Calculated properties

monoclinic HfGeZrTiO8 in P2; GGA-PBEsol; average distance from Hf to its 6 nearest neighbors 2.053 Å; average distance from Ge to its 6 nearest neighbors 1.920 Å
orthorhombic HfZrGeSiO8 in Pmmm; GGA-PBE; average distance from Hf to its 6 nearest neighbors 2.070 Å
orthorhombic TiHfSrBaO6 in Pmm2; GGA-PBE; average distance from Hf to its 6 nearest neighbors 2.089 Å
HfZr2C3 in Immm; GGA-PBEsol; average distance from Hf to its 6 nearest neighbors 2.316 Å
Ba4Hf3ZrS12 in P-1; r²SCAN; average distance from Hf to its 6 nearest neighbors 2.525 Å
orthorhombic SnHfSiGeO8 in Cmm2; GGA-PBEsol; average distance from Hf to its 6 nearest neighbors 2.047 Å
monoclinic Nb2ZrHf3C3N3 in Pm; GGA-PBEsol; average distance from Hf to its 6 nearest neighbors 2.253 Å; average distance from Zr to its 6 nearest neighbors 2.287 Å
orthorhombic Ti2ZrHfO8 in C222; GGA-PBEsol; average distance from Hf to its 6 nearest neighbors 2.055 Å